PBEsol gives the [011]-oriented step edge on the (100) face of Ni (nickel) (Fm-3m, #225) (unreconstructed, one layer high, from the vicinal (7 -1 1) surface with terraces 8.6 Å wide) a decrease in step formation energy per step period upon structural relaxation of 36 meV, an excess broken bonds over the flat terrace per repeat unit of the step edge (bond length ≤ 2.94 Å) of 1, a repeat distance along the step of 2.45 Å and a h_step of 1.73 Å.
PBEsol gives the open step along [11-2] on the (111) surface of CoSi2 (fluorite structure, unreconstructed, terrace ending in a whole Si-Co-Si layer, one layer high, from the vicinal (597) surface with terraces 13.2 Å wide, second lowest-energy edge termination in PBEsol at midway chemical potentials, whose least coordinated atom is Si with 5 neighbours, stoichiometric) a decrease in step formation energy per step period upon structural relaxation of 140 meV, an excess broken bonds over the flat terrace per repeat unit of the step edge (bond length ≤ 2.76 Å) of 4, a repeat distance along the step of 6.51 Å and a h_step of 3.07 Å.